{"compound": "initially clean monoclinic ZrO2(-111) with 3.0 O atoms per nm² replaced by S", "system": "reaction O(surface) + 1/2 S2(g) → S(surface) + 1/2 O2(g), simulation cell with a 1.33 nm² cross-section parallel to the surface", "method": "r2SCAN+rVV10", "remark": "not checked against measurements", "coverage-averaged reaction energy, 0 → this coverage [eV]": 1.50}
{"compound": "OH-terminated amorphous HfO2 (6.7 nm⁻² initially) after OH-to-Br exchange of 5.0 nm⁻²", "system": "reaction OH(surface) + 1/2 Br2(g) → Br(surface) + 1/2 O2(g) + 1/2 H2(g), simulation cell with a 1.20 nm² cross-section parallel to the surface", "method": "r2SCAN+rVV10", "remark": "not checked against measurements; a rebuilt layer, which a real surface needn't reach; one patch of a glass that a learned potential made", "coverage-averaged reaction energy, 0 → this coverage [eV]": 1.69}
{"compound": "initially bare Al(100), after adsorbing 0.8 Cl per nm²", "system": "reaction 1/2 Cl2(g) → Cl(surface), 1.27 nm² cell", "method": "rev-vdW-DF2//r2SCAN+rVV10", "remark": "r2SCAN+rVV10 missed its lab check", "coverage-averaged reaction energy, 0 → this coverage [eV]": -2.07}
{"compound": "initially bare GaAs(110), after adsorbing 3.0 Cl per nm²", "system": "reaction Cl(g) → Cl(surface), 1.35 nm² cell", "method": "RPBE//r2SCAN+rVV10", "remark": "r2SCAN+rVV10 missed its lab check on metals; a rebuilt layer, which a real surface needn't reach", "coverage-averaged reaction energy, 0 → this coverage [eV]": -2.75}
{"compound": "initially bare Si0.5Ge0.5(100), with buckled dimers (p(2×2)), after adsorbing 9.8 Br per nm²", "system": "reaction 1/2 Br2(g) → Br(surface), 1.23 nm² cell", "method": "RPA@PBEsol//r2SCAN+rVV10", "remark": "r2SCAN+rVV10 missed its lab check on metals; a rebuilt layer, which a real surface needn't reach; one random arrangement of the alloy", "coverage-averaged reaction energy, 0 → this coverage [eV]": -1.61}
{"compound": "initially bare InP(110), after adsorbing 8.2 Cl per nm²", "system": "reaction 1/2 Cl2(g) → Cl(surface), 1.47 nm² cell", "method": "HSE06//r2SCAN+rVV10", "remark": "r2SCAN+rVV10 missed its lab check on metals; a rebuilt layer, which a real surface needn't reach", "coverage-averaged reaction energy, 0 → this coverage [eV]": -1.56, "average ΔE of reaction over the coverage range from 5.4 per nm² to the present coverage [eV]": -1.24}
{"compound": "initially bare bixbyite Y2O3(111) surface at an adsorbed HCl coverage of 6.2 nm⁻²", "system": "reaction HCl(g) → HCl(surface, split or whole), simulation cell with a 1.94 nm² cross-section parallel to the surface", "method": "rev-vdW-DF2//r2SCAN+rVV10", "remark": "not checked against measurements; a rebuilt layer, which a real surface needn't reach", "coverage-averaged reaction energy, 0 → this coverage [eV]": -1.94, "average ΔE of reaction over the coverage range from 4.6 per nm² to the present coverage [eV]": -0.84}
{"compound": "Si(111), with one H on each top Si atom, after replacing 2.6 H per nm² by Cl", "system": "reaction H(surface) + 1/2 Cl2(g) → Cl(surface) + 1/2 H2(g), 1.15 nm² cell", "method": "rev-vdW-DF2//r2SCAN+rVV10", "remark": "r2SCAN+rVV10 missed its lab check on metals", "coverage-averaged reaction energy, 0 → this coverage [eV]": -1.74}
{"compound": "initially bare amorphous InGaZnO4, after replacing 1.7 O per nm² by 2 F each", "system": "reaction O(surface) + F2(g) → 2 F(surface) + 1/2 O2(g), 1.16 nm² cell", "method": "HSE06//r2SCAN+rVV10", "remark": "not checked against measurements; one patch of a glass that a learned potential made", "coverage-averaged reaction energy, 0 → this coverage [eV]": -5.02}
{"compound": "hydroxylated bixbyite In2O3(111), with 3.4 bridging OH per nm², after adsorbing 3.4 HCl per nm²", "system": "reaction HCl(g) → HCl(surface, split or whole), 1.78 nm² cell", "method": "rev-vdW-DF2//r2SCAN+rVV10", "remark": "not checked against measurements; a rebuilt layer, which a real surface needn't reach", "coverage-averaged reaction energy, 0 → this coverage [eV]": -1.48, "average ΔE of reaction over the coverage range from 2.3 per nm² to the present coverage [eV]": -1.16}
{"compound": "α-cristobalite SiO2(101) with 4.9 single silanols per nm², after replacing 2.5 OH per nm² by Cl", "system": "reaction OH(surface) + 1/2 Cl2(g) → Cl(surface) + 1/2 O2(g) + 1/2 H2(g), 1.63 nm² cell", "method": "rev-vdW-DF2//r2SCAN+rVV10", "remark": "not checked against measurements", "coverage-averaged reaction energy, 0 → this coverage [eV]": 1.73}
{"compound": "hydroxylated wurtzite ZnO(0001) (5.6 bridging OH nm⁻²) after F substitution of 3.7 OH nm⁻²", "system": "reaction OH(surface) + HF(g) → F(surface) + H2O(g), simulation cell with a 1.08 nm² cross-section parallel to the surface", "method": "HSE06//r2SCAN+rVV10", "remark": "not checked against measurements; the polar slab has an unscreened field", "coverage-averaged reaction energy, 0 → this coverage [eV]": -0.46, "average ΔE of reaction over the coverage range from 1.9 per nm² to the present coverage [eV]": -0.39}